First-principles data

- SnMg$_{2}$S$_{4}$ [P-3m1]: GLLB-SC directionally averaged hole effective mass (harmonic mean) 0.783 m₀
- BiAu$_{6}$Ag$_{2}$Sb [C2]: AM05 DOS near E$_{F}$ (about ±0.2 eV) 0.363 states/eV per atom
- wurtz-stannite FeCu$_{2}$SiS$_{4}$, uudd state: HSE06 hybrid DFT calculated E$_{gap}$ 2.28 eV
- Al$_{2}$Te$_{3}$ (aluminium telluride) [Imm2]: GLLB-SC directionally averaged hole effective mass (harmonic mean) 0.728 m₀